Computed values

## low-density amorphous InGaZnO₄ (5.24 g/cm³), O atom (bonded to 1 In, 1 Ga and 1 Zn; 3.17 Å from the defect) at an O vacancy holding one H (charge +1; as H on metal; the missing O was bonded to 1 In, 1 Ga and 1 Zn; nearest metals Zn at 1.8 Å, In at 2.0 Å, Ga at 2.8 Å, Zn at 3.0 Å and Zn at 3.3 Å)
r²SCAN results
remark: such values missed their lab check; a learned potential made the glass; the structure isn't a minimum in HSE06
quadrupole coupling C_Q of ¹⁷O: 5.14 MHz
field-gradient asymmetry η: 0.36